Simulation summary

* InGaZnO$_{4}$ (amorphous), O atom (neighbours Ga at 1.87 Å (which has 4 O), In at 2.16 Å (5 O), Zn at 2.26 Å (5 O), In at 2.34 Å (5 O); 2.39 Å from the defect) at an O vacancy (charge +2; the missing O was bonded to 3 In and 1 Zn; nearest metals Zn at 1.7 Å, In at 2.2 Å, In at 2.3 Å, Ga at 3.1 Å and Ga at 3.3 Å): r2SCAN (remark: not checked against measurements; a learned potential made the glass; includes a lasting rearrangement of the glass; without the cell's charged background, about 0.2 eV higher per unit of positive charge; with the core hole its sign may differ) initial-state O 1s core-level shift (CLS) from the mean O binding energy in the defect-free film 0.45 eV, initial-state O 1s core-level binding energy shift relative to the same atom in the defect-free structure 0.52 eV